| Compound | Method | Remark | Result |
|---|---|---|---|
| junction between ZnSe0.25S0.75 and GaP0.75As0.25, (110) orientation, at the in-plane lattice constant of AlP | HSE06 + SOC | - | Ev(ZnS0.75Se0.25) - Ev(GaAs0.25P0.75) -1.048 eV; computed band gap of ZnSe0.25S0.75 2.970 eV; computed band gap of GaP0.75As0.25 2.036 eV |
| junction between Sr0.5Pb0.5Zr0.75Hf0.25O3 and LaScO3, (001) orientation, at the in-plane lattice constant of LaScO3 | a dielectric-dependent hybrid + SOC | - | Ev(Sr0.5Pb0.5Zr0.75Hf0.25O3) - Ev(LaScO3) 0.824 eV; computed band gap of Sr0.5Pb0.5Zr0.75Hf0.25O3 4.203 eV; computed band gap of LaScO3 6.168 eV |
| AlP0.375Sb0.625/GaP0.3125Sb0.6875 on InP(110) | HSE06 + SOC | - | Ev(AlP0.375Sb0.625) - Ev(GaP0.3125Sb0.6875) -0.529 eV; computed band gap of AlP0.375Sb0.625 1.375 eV; computed band gap of GaP0.3125Sb0.6875 0.833 eV |
| junction between KNbO3 and BaTi0.25Sn0.75O3, (001) orientation, at the in-plane lattice constant of BaTi0.25Sn0.75O3 | a dielectric-dependent hybrid + SOC | - | Ev(KNbO3) - Ev(BaSn0.75Ti0.25O3) 0.620 eV; computed band gap of KNbO3 2.700 eV; computed band gap of BaTi0.25Sn0.75O3 4.315 eV |
| β-Al0.5Ga1.5O3/β-Al0.5In0.25Ga1.25O3 on β-Al0.5In0.25Ga1.25O3(010) | a dielectric-dependent hybrid + SOC | this method failed a lab check: barrier for holes | Ev(β-Al0.5Ga1.5O3) - Ev(β-Al0.5In0.25Ga1.25O3) -0.031 eV |
| K0.5Ag0.5TaO3/K0.5Na0.5TaO3 on KTaO3(001) | a dielectric-dependent hybrid + SOC | - | Ev(K0.5Ag0.5TaO3) - Ev(K0.5Na0.5TaO3) 0.251 eV; computed band gap of K0.5Ag0.5TaO3 3.576 eV; computed band gap of K0.5Na0.5TaO3 3.856 eV |
| junction between CaSnO3 and PbSnO3, (001) orientation, at the in-plane lattice constant of KTaO3 | a dielectric-dependent hybrid + SOC | - | Ev(CaSnO3) - Ev(PbSnO3) -1.169 eV; computed band gap of CaSnO3 4.827 eV; computed band gap of PbSnO3 3.183 eV |
| junction between InSb0.1875P0.8125 and Mg0.5Hg0.5S, (110) orientation, at the in-plane lattice constant of InP | HSE06 + SOC | - | Ev(InP0.8125Sb0.1875) - Ev(Hg0.5Mg0.5S) 1.326 eV; computed band gap of InSb0.1875P0.8125 0.860 eV; computed band gap of Mg0.5Hg0.5S 1.898 eV |